First-principles data

Q: What does r²SCAN+rVV10 give for melt-quenched amorphous Al0.65Si0.35O0.67N0.67 (remark: a learned potential made the glass)?
A: The harmonic heat capacity at 100 K is 0.198 J/(g K), the harmonic heat capacity at 150 K is 0.364 J/(g K), the harmonic heat capacity at 200 K is 0.514 J/(g K), the harmonic heat capacity at 250 K is 0.641 J/(g K), the harmonic heat capacity at 300 K is 0.745 J/(g K) and the harmonic heat capacity at 400 K is 0.895 J/(g K).

Task: estimate the r²SCAN+rVV10 result for melt-quenched amorphous B0.37C0.08N0.25H0.3 (2.038 g/cc) (remark: a learned potential made the glass).
Answer: harmonic heat capacity at 500 K 1.67 J/(g K) and harmonic heat capacity at 600 K 1.87 J/(g K)

Task: estimate the r²SCAN+rVV10 result for melt-quenched amorphous HfO2-Al2O3-TiO2 (molar ratio 79.8:12.4:7.9) (remark: a learned potential made the glass).
Answer: harmonic heat capacity at 500 K 0.382 J/(g K) and harmonic heat capacity at 600 K 0.396 J/(g K)

Task: estimate the r²SCAN+rVV10 result for melt-quenched amorphous SiO0.51N0.99 (remark: a learned potential made the glass).
Answer: harmonic heat capacity at 500 K 0.958 J/(g K) and harmonic heat capacity at 600 K 1.03 J/(g K)

Q: What does r²SCAN+rVV10 give for amorphous Si42Nb32Ge26 oxide (remark: a learned potential made the glass; the cells have voids)?
A: The harmonic heat capacity at 100 K is 0.223 J/(g K), the harmonic heat capacity at 150 K is 0.335 J/(g K), the harmonic heat capacity at 200 K is 0.424 J/(g K), the harmonic heat capacity at 250 K is 0.495 J/(g K), the harmonic heat capacity at 300 K is 0.553 J/(g K) and the harmonic heat capacity at 400 K is 0.636 J/(g K).

Q: What does r²SCAN+rVV10 give for melt-quenched amorphous B2O3-BaO-SiO2 (molar ratio 49.3:25.4:25.4) (remark: a learned potential made the glass)?
A: The harmonic heat capacity at 100 K is 0.256 J/(g K), the harmonic heat capacity at 150 K is 0.359 J/(g K), the harmonic heat capacity at 200 K is 0.449 J/(g K), the harmonic heat capacity at 250 K is 0.529 J/(g K), the harmonic heat capacity at 300 K is 0.598 J/(g K) and the harmonic heat capacity at 400 K is 0.710 J/(g K).

Task: estimate the r²SCAN+rVV10 result for melt-quenched amorphous C15Si85 (2.364 g/cc) (remark: a learned potential made the glass).
Answer: harmonic heat capacity at 500 K 0.870 J/(g K) and harmonic heat capacity at 600 K 0.898 J/(g K)

Task: estimate the r²SCAN+rVV10 result for melt-quenched amorphous SiO2-Al2O3-P2O5 (molar ratio 65.8:21.5:12.8) (remark: a learned potential made the glass).
Answer: harmonic heat capacity at 100 K 0.265 J/(g K), harmonic heat capacity at 150 K 0.417 J/(g K), harmonic heat capacity at 200 K 0.547 J/(g K), harmonic heat capacity at 250 K 0.655 J/(g K), harmonic heat capacity at 300 K 0.745 J/(g K) and harmonic heat capacity at 400 K 0.881 J/(g K)